DFT results

With r2SCAN+SOC, we obtain for calcium iridate [P6₃22, no. 182] ((0001) in-plane biaxial strain of +1%) an electronic density of states near the Fermi level (within about 0.2 eV) of 0.347 states/eV per atom, an E_strain of 1.507 meV atom⁻¹ and an average in-plane normal stress (+ tensile, − compressive) of 1.757 GPa. With WC, we obtain for Ba₂Ag₆In [P3̄m1, no. 164] a formation energy from the elements of -0.2 eV per atom. Calculations on CoCuAuNi₂ [P4mm, no. 99] ((001) in-plane biaxial strain of -0.8%) with HSE06 (remark: doubtful: the cell isn't fully relaxed) yield a calculated band-gap energy of 0.0 eV. Calculations on C4H16Cl6N2Pt [Immm] (-1.6% uniaxial strain along [100]) with r2SCAN+D3(BJ) (remark: doubtful) yield a direction-averaged hole mass mh (harmonic mean) of 4.703 m₀. With PBEsol, we obtain for Ag₂PdO₂ [Immm, no. 71] an electronic density of states near the Fermi level (within about 0.2 eV) of 0.172 states/eV per atom. Calculations on InGa₅AsSb₅ [P3m1, no. 156] (uniaxial strain ε = +2.4% along [0001]) with r2SCAN-L yield an average volume per atom of 29 Å³ per atom. With r2SCAN, we obtain for C₂N₄O₄Se₃ [C2/c, no. 15] a direction-averaged hole mass mh (harmonic mean) of 3.602 m₀. With PBEsol, we obtain for Hf₂Ta₃As₄ [Cm, no. 8] an average volume per atom of 19 Å³ per atom. Calculations on SrCuAs [P63/mmc] with PET-OMAD-S (machine-learned potential) yield an average volume per atom of 22 Å³ per atom. Calculations on Nb₃S₄Se₂ [P3m1, no. 156] with rev-vdW-DF2 yield a formation energy from the elements of -1.1 eV per atom. With r2SCAN, we obtain for ordered Mg₀.₄Cd₀.₆S₀.₈Te₀.₂ [R3m, no. 160] a calculated lowest direct band-gap energy E_dir of 0.816 eV. Calculations on Fe4Ni [I4/m] with OFR2 yield a degree of spin polarisation around EF of -52.79 % and a max. atomic spin moment ms of 2.571 μB.